## orthorhombic TiZrW2N4 (Amm2)
PET-OMAD-S (machine-learned potential) results
lowest q = 0 optical phonon frequency ν_opt (minus sign if imaginary): 162.8 cm-1